Sb3Ga3Se6Te2S, two-dimensional (2D) nanosheet by PBE → theoretical bandgap 0.24 eV
rhombohedral intermetallic Pt2Cu3(10-11) slab [R-3m, No. 166], thickness t = 6.9 Å by PBE (remark: doubtful: it includes the strain energy of another functional's geometry) → γ_surf 2.03 J/m2
trigonal ordered LiFeSTe0.75Se0.25 [P3m1, No. 156] by LDA → density of states within about 0.4 eV of the Fermi energy 0.637 states/eV per atom, enthalpy of mixing ΔH_mix from the P3m1 end members LiFeSSe and LiFeSTe -3.479 meV atom⁻¹
monoclinic CsGeBr2Cl(010) slab [Cm, No. 8], thickness t = 12.0 Å by BLYP → conduction band minimum below the vacuum level 2.93 eV
monoclinic ordered Cd0.75Hg0.25Se0.75S0.25 [Pm, No. 6] by Stillinger-Weber (force field) → average volume per atom 27.1 Å³/atom
hexagonal close-packed lithium metal(0001) slab, thickness t = 15.0 Å by LDA (remark: doubtful: it includes the strain energy of another functional's geometry) → γ_surf 0.53 J/m2
HfO2 [P42/nmc], (101) surface, 11.9 Å film by PBEsol → IP 6.83 eV
molybdenum disulphide, two-dimensional (2D) nanosheet by PBE → IP 5.94 eV
ZrSeTe, point defect Y(Zr) in a sheet, dopant: Y, 25% by PBE (remark: doubtful) → density of states within about 0.4 eV of the Fermi energy 0.226 states/eV per atom
monoclinic ordered Ga0.875Al0.125N [Cm, No. 8] by LDA → theoretical largest energy gap near the Fermi level 2.171 eV, theoretical E_LUMO − E_HOMO 2.171 eV
monoclinic ordered W0.5Mo0.5S2 [Cm, No. 8] by PBE+D3(BJ) → average volume per atom 17.3 Å³/atom
PtPdSe2S2 [P21], neutral Se vacancy (site 1 of 2), 24-atom cell, from the pure elements by MACE-MPA-0 (machine-learned potential) (remark: doubtful: it includes the strain energy of another functional's geometry) → E_f 1.93 eV